DFT results

rSCAN predicts that YLuW2N6 (C2/c) (remark: doubtful: it includes the strain energy of another functional's geometry) has a formation energy referenced to the C2/c phases of YWN₃ and LuWN₃ of 10.85 meV per atom.